Q: What does HSE06+D3 give for AsCl5 in C2/m (at 1.5 GPa)?
A: The theoretical band gap is 2.37 eV.

Q: What does DFT-HSE06 give for HfSe2Sn2Te6Zr in Pm (on the lattice of HfZrTi2Se2Te6)?
A: The theoretical band gap is 0.00 eV.